First-principles data

DFT-PBE run on ZrSSe, 2D form (remark: doubtful) finished: electron affinity (EA) = 5.10 eV
DFT-PBE run on Ru2Rh3Co3 (P3m1, trigonal) finished: magnetic moment = 0.75 μB/atom
rVV10 run on YGa2AlN4 (Pm, monoclinic) (remark: doubtful: it includes the strain energy of another functional's geometry) finished: E_f = -0.93 eV/atom
RPBE run on Nb4IrCu3 (P4/mmm, tetragonal) finished: lowest zone-center optical phonon frequency (negative if imaginary) = 99.21 1/cm
DFT-PBEsol run on CoAgAl2 (P4/mmm), -1% biaxial strain in the (001) plane finished: volume per atom = 13.6 Å3/atom
SevenNet-0 (machine-learned potential) run on ordered W0.75Mo0.25Fe2 (P3m1, trigonal) finished: lowest zone-center optical phonon frequency (negative if imaginary) = 84.71 1/cm
DFT-PBEsol run on ScZnTlC2 (P-4m2, tetragonal) finished: volume per atom = 16.1 Å3/atom
DFT (LDA) run on HfZrN2Br2, 2D form finished: ionisation energy = 6.40 eV